Computed values

At the MGGAC level, orthorhombic InTa₇ [#65] (at 9 gigapascals) shows a DOS within ~0.2 eV of EF of 0.721 states/eV per atom.